First-principles data

Compound	Case	Functional	Remark	Result
the reaction Ti(C6H6)* → Ti* + C6H6* on N/Ti-terminated TiN(100)	-	r2SCAN+rVV10//rev-vdW-DF2	this method puts whole depositions too far uphill	reaction energy (each species adsorbed separately) 1.93 eV
formation of surface-bound Al(CH3CH(CH2)CH3) and CH3CH(CH2)CH3 fragments from adsorbed Al(CH3CH(CH2)CH3)2 on the (110) face of RuAl terminated by aluminum and ruthenium	-	RPBE//rev-vdW-DF2	this method puts whole depositions too far uphill	reaction energy (each species adsorbed separately) -0.42 eV
splitting of surface-bound PF3 into surface-bound PF2 and one fluorine adatom on the molybdenum/silicon-terminated (110) face of tetragonal MoSi2	-	r2SCAN+rVV10//rev-vdW-DF2	not checked against measurements	reaction energy (each species adsorbed separately) 0.36 eV
the reaction Al(CH2CHCH2)I2* → AlI2* + CH2CHCH2* on Al-terminated NiAl(100)	-	optB88-vdW//rev-vdW-DF2	this method puts whole depositions too far uphill; an adsorbate has partly split	reaction energy (each species adsorbed separately) -0.31 eV
monoclinic HfO2(-111) hydroxylated to 2.3 terminal OH/nm² and 2.3 bridging OH/nm²	reaction O-H* + NbCl5 → O-NbCl4* + HCl (first ligand exchange), 1.31 nm² supercell	RPBE//r2SCAN+rVV10	not checked against measurements; other bonds change too	reaction energy (from the separated reactants to the adsorbed products, before desorption) -0.27 eV
amorphous WO3	reaction W-O + H2O → W-OH + H-O of one molecule with one W-O bond, at one 1.76 Å bond picked for a low transition state, with the attacked W bonded to 5 O, and the leaving O to 2 W at an angle of 126° to the bond	rev-vdW-DF2 on r2SCAN+rVV10 geometries	the same calculation in r2SCAN+rVV10 missed its lab check on reaction energies; a learned potential made the glass; other bonds change too; its cells are open ones, with large voids; the search is unsure in glasses with a metal	reaction energy (from the free gas and the empty glass, negative if favourable) -1.04 eV
(0001) surface of α-Al2O3, hydroxylated with 15.3 bridging OH per nm²	reaction O-H* + O-Si(OH)3* → (O)2Si(OH)2* + H2O (condensation; following O-H* + SiCl4 → O-SiCl3* + HCl and then O-SiCl3* + H2O → O-SiCl2(OH)* + HCl and then O-SiCl2(OH)* + H2O → O-SiCl(OH)2* + HCl and then O-SiCl(OH)2* + H2O → O-Si(OH)3* + HCl; the grafted Si is bonded to one O of the surface), 1.37 nm² supercell	r2SCAN+rVV10	not checked against measurements	reaction energy (to the separated products) 1.39 eV; reaction energy (to the separated products, at the best site found) 1.10 eV; reaction energy (to the adsorbed products, before desorption) 0.73 eV; desorption energy of the gaseous product 0.67 eV
surface reaction CH3CH2OH(ads) + O(ads) → CH3CH2O(ads) + OH(ads) on Ru(0001) bearing 9.8 preadsorbed O per nm²	surface cell area 1.02 nm²	optB88-vdW//rev-vdW-DF2	not checked against measurements	reaction energy (each species adsorbed separately) 0.22 eV